AlCl3 on Al3Ti(110) with Al termination and an Br precoverage of 8.6 per nm², cell cross-section 1.4 nm^2 / rev-vdW-DF2 (remark: the surface itself rearranges; the layer has a lower arrangement that the search missed; may include a further rebuilding of the surface) / longest Al-Cl bond length within the adsorbate 2.13 Å